DFT results

| crystal | space group | system | theory | remark | result |
|---|---|---|---|---|---|
| unpassivated (110) face of rutile-structured GeO$_2$ | - | ordered monolayer of the alcohol C4H10O (R-OH → RO* + H*, R = butyl, H* on a surface anion), 3-molecule cell, 4.2 molecules/nm² | BEEF-vdW on rev-vdW-DF2 geometries | not checked against measurements; sensitive to the slab's thickness; protons moved, so the layer isn't quite the equation's product | reaction energy per molecule relative to the uncoated surface and gas-phase molecules (negative = favorable) -1.09 eV |
| monoclinic zirconia | - | substitutional S on the O site (S$_{\mathrm{O}}$), charge -1, spin 1/2, on the O site with 3 Zr at a mean 2.09 Å, about C1 symmetry, nucleus: Zr with 7 O at 2.07 to 2.28 Å, 3.17 Å from the atom with the most spin | r2SCAN on HSE06 geometries | not checked against measurements | quadrupolar coupling constant of ⁹¹Zr -9.42 MHz |
| a-GaZnO (Ga:Zn = 1:2) | - | Zn atom (bonded to 4 O; 2.34 Å from the defect) at interstitial H (charge +1; as a hydroxyl; nearest metals Zn at 2.3 Å, Zn at 2.4 Å, Ga at 2.6 Å, Zn at 2.7 Å and Zn at 3.1 Å) | r²SCAN | such values missed their lab check; a learned potential made the glass; includes a lasting rearrangement of the glass | nuclear quadrupole coupling constant C_Q of ⁶⁷Zn 21.1 MHz; asymmetry η$_Q$ of the quadrupole coupling tensor 0.79 |
| cubic copper | Fm-3m | Co_Cu–Cl_Cu defect pair, separated by 2.37 Å, their lattice sites by 2.53 Å, 4 host atoms adjacent to both, 108-site supercell | r²SCAN | a lower filling of the d orbitals may be missing | local magnetic moment on Co 1.78 Bohr magnetons; local magnetic moment on Cl 0.00 Bohr magnetons |
| reaction MoH2Cp2* + H* → MoHCp2* + H2* on Mo/Si-terminated tetragonal MoSi2(110) | - | - | harmonic transition-state theory on RPBE//rev-vdW-DF2 | - | log10 of the forward rate constant in s⁻¹ at 200 °C, per site at unit coverages 8.6; log10 of the forward rate constant in s⁻¹ at 300 °C, per site at unit coverages 9.2; log10 of the forward rate constant in s⁻¹ at 400 °C, per site at unit coverages 9.7; log10 of the reverse rate coefficient in s⁻¹ per surface site at 300 °C, for unit coverages of the reacting species 10.6 |
| a single Pt adatom on Pt(111) with a quarter monolayer of I | - | - | GGA-PBEsol | the same calculation in r2SCAN+rVV10 missed its lab check on metal adatoms; the added element's arrangement is assumed; one such structure, met by chance | atomic adsorption energy with respect to the isolated atom, once incorporated into or reconstructing the surface -5.848 eV |
| alpha-Al2O3 | R-3c | Ca on Al's site next to Y on Al's site, charge -1, atom: O with 2 Al at 1.79 to 1.90 Å, 1 Y at 2.04 Å and 1 Ca at 2.23 Å, 2.0 Å from the defect | r²SCAN | - | net Bader charge on O in the ground state -1.55 e; O Bader charge variation ΔQ with respect to the perfect lattice 0.12 e |
| gas-phase abstraction Ir(Me-amd)(CO)$_2$ + O → Ir(CH$_3$NC(CH$_2$)NCH$_3$)(CO)$_2$ + OH | - | Me-amd: N,N'-dimethylacetamidinate | PW6B95-D3(BJ)//ωB97X-D3(BJ) | the same calculation in ωB97M-V missed its lab check on activation energies | H(TS) − H(separated reactants) at 298 K on the triplet (S = 1) surface -26.7 kJ mol⁻¹ |
| H-terminated Si(100)-(2×1) (one H per dimer atom) | - | C atom (in C5H12CuNO; bonded to 2 H, N and C) of the adsorbed product of the step Si-H* + Cu(dmap)2 → Si-Cu(dmap)* + Hdmap (dmap = 1-dimethylamino-2-propoxo), adsorbed at an areal density of 0.85/nm² | PBEsol ΔSCF on r2SCAN+rVV10 geometries | its lab check passed, but had no case like this; the product may have lower forms | C 1s core ionization energy (relative to the vacuum level of the surface with no adsorbate, calibrated using one experimental peak) 290.37 eV |
| Ru(10-10) with 1.1×10¹⁴ F/cm² on its terrace | - | etch step *RuF4 + *F → RuF5(g) (the Ru is an adatom, and takes F from the terrace), 0.92 nm² surface cell | rev-vdW-DF2//r2SCAN+rVV10 | not checked against measurements; its electronic state is in doubt; other bonds change too; r2SCAN+rVV10's magnetism here may be an artefact | transition-state energy relative to the initial state of the path 1.03 eV; reverse activation energy from the adsorbed products 0.91 eV |
| reaction Ru(Me-amd)2(CO)2(g) + AlH(CH3)2(g) → RuAl(s) + 3 C2H4(g) + 4 HCN(g) + 2 CO(g) + 9/2 H2(g) | - | Me-amd: N,N'-dimethylacetamidinate | RPBE//rev-vdW-DF2 | this method missed its lab check, putting depositions too far uphill | E$_{elec}$(products) − E$_{elec}$(reactants) 7.19 eV; free energy change of the reaction at 200 °C, 1 bar of each gas -1.67 eV; free energy change of the reaction at 300 °C, 1 bar of each gas -3.22 eV; free energy change of the reaction at 400 °C, 1 bar of each gas -4.78 eV |
| HfSiO4 | I41/amd | B on Si's site next to Ti on Hf's site, charge 0, spin 1/2, about Cs symmetry, nucleus: Ti with 8 O at 1.98 to 2.28 Å, part of the defect, 2.03 Å from the atom with the most spin | DD-PBE0 on HSE06 geometries | transition-metal guests' couplings missed their lab check; a lower, rearranged state exists; much of the isotropic part may be the PAW potential's error; the orbital term is left out, and may be large | ⁴⁷Ti Fermi contact term a$_{iso}$ 3.55 MHz |
| AlH(CH$_3$)$_2$I* → Al(CH$_3$)$_2$I* + H* on Al/Cu-terminated θ-CuAl$_2$(101) | - | - | r2SCAN+rVV10//rev-vdW-DF2 | the same calculation in rev-vdW-DF2 missed its lab check; a bond is so stretched that an adsorbate may be little more than its pieces; the barrier may be far too high, as the path may not begin at the reactant's lowest pose; the path may not begin at the reactant's pose; no saddle was found on the path | energy of the highest point on the proposed path relative to the adsorbed reactant 0.41 eV |
| amorphous In-Ga-Zn oxide (In:Ga:Zn = 1:2:1) | - | H atom (of a hydroxyl; nearest O at 0.967 and 2.52 Å; its O has Zn at 1.93 Å (which has 6 O), Zn at 2.02 Å (5 O)) at interstitial H (charge -1; as a hydroxyl; nearest metals Zn at 2.3 Å, Zn at 2.4 Å, Zn at 2.6 Å, Ga at 2.8 Å and Ga at 3.5 Å) | r²SCAN | such values missed their lab check, which had only other elements; a learned potential made the glass; metals trap two of the electrons, and in HSE06 such forms are almost never as stable as charge +1; includes a lasting rearrangement of the glass | ²H quadrupole coupling C_Q (eQV_zz/h) 0.300 MHz; asymmetry η$_Q$ of the quadrupole coupling tensor 0.06 |
| outward diffusion of B at the Rh(110) surface | - | 1.6 B atoms/nm², from its most stable site up to 2.15 Å deep to that on the surface | BEEF-vdW on rescaled rev-vdW-DF2 geometries | not checked against measurements; a host atom moved far off its site | overall barrier height excluding zero-point energy 0.23 eV |
| a-In–Ga–Zn–O with cation ratio In:Ga:Zn = 2:3:1 | - | Zn atom (bonded to 4 O; 3.05 Å from the defect) at an O vacancy holding two H (charge +2; as one H on metal and a hydroxyl; the missing O was bonded to 2 In and 1 Ga; nearest metals Ga at 1.8 Å, In at 2.1 Å, In at 2.5 Å, Ga at 2.9 Å and Zn at 3.1 Å) | r²SCAN | not checked against measurements; a learned potential made the glass; without the cell's charged background, about 0.2 eV higher per unit of positive charge; with the core hole its sign may differ | initial-state chemical shift of the Zn 1s binding energy from its mean in the defect-free film 0.39 eV; initial-state Zn 1s core-level binding energy shift relative to the same atom in the defect-free structure 0.26 eV |